DFT results

At the r2SCAN-D4//ωB97X-D3(BJ) level, the gas-phase dissociative ionization e⁻ + SiMe3(CH2Ph) → SiMe2(CH2Ph)⁺ (rearranged) + CH3 + 2 e⁻ (remark: not checked against measurements) shows a thermochemical threshold energy at 0 K of 9.47 eV.

At the B2GP-PLYP-D3(BJ)//ωB97X-D3(BJ) level, the gas-phase dissociative electron attachment e⁻ + TiCl3(NHtBu) → TiCl3⁻ + NHtBu (remark: not checked against measurements) shows a thermochemical threshold energy at 0 K of 1.61 eV.